{"formula": "4H-carborundum", "sg": "No. 186", "case": "O-C pair (O_C–C_Si), 4H polytype, charge 0, on the Si site with 4 C at 1.88 to 1.89 Å and the C site with 4 Si at 1.88 to 1.90 Å, atom: O with 3 Si at 1.83 to 1.84 Å, part of the defect", "xc": "PBEsol ΔSCF on r2SCAN geometries", "remark": "such values missed their lab check", "O 1s binding energy minus that of oxygen substituting for carbon in charge state +2 [eV]": -1.15}
{"formula": "a-SiO2 with a surface OH coverage of 4.1 per nm²", "case": "bis(cyclopentadienyl)dihydridomolybdenum adsorbed on a full inhibitor layer of bis(dimethylamino)dimethylsilane (bound by SiMe2(NMe2)2 + H* → SiC4H12N* + C2H7N; 2.1 per nm²), less one molecule per cell,, 1.45 nm² supercell", "xc": "optB88-vdW//r2SCAN+rVV10", "remark": "not checked against measurements; one patch of a glass that a learned potential made; the reference layer relaxed to a lower form; the slab has a lower form", "E_ads of the molecule (negative = bound) [eV]": -1.02}
{"formula": "gas-phase reaction Hf(CH3)2Cp2 + cyclo[NHSiH2NHSiH2] → Hf(NHSiH2NHSiH2(cyclo[CHCHCHCHCH]))(CH3)2Cp", "case": "second reactant: a molecular model of a silazane ring of two Si; surface modeled: silicon nitride", "xc": "ωB97X-D3(BJ)", "remark": "another of the model's groups binds in the highest saddle, which may lie too low; a structure keeps a stray imaginary mode", "entropy of activation at 298 K and 1 bar (singlet pathway, from separated reactants) [J/(mol K)]": -201.7, "change in zero-point energy on going from the free reactants to the singlet transition state [kJ/mol]": 8.1}
{"formula": "non-crystalline TaN", "case": "equal spin-up and spin-down densities imposed", "xc": "r2SCAN meta-GGA", "remark": "not checked against measurements; a learned potential made the glass; rough, from one cell", "bulk modulus [GPa]": 250}